First-principles data

| Crystal | System | Method | Remark | E_b = [n E_adatom/slab − E_cluster/slab − (n − 1) E_slab]/n [eV] | Binding energy of one atom to the rest of the adsorbed cluster, relative to an isolated adatom (positive if bound) [eV] | Energy per metal atom referenced to the bulk phase of the metal [eV] | Binding energy per atom relative to free atoms (positive = bound) [eV] |
|---|---|---|---|---|---|---|---|
| Ag cluster with 3 atoms on Ru(0001) | most stable configuration found, no reaction with the surface | r2SCAN+rVV10 | this method missed its lab check; the program warned about an electronic state | 0.12 | 0.24 | 0.04 | 3.13 |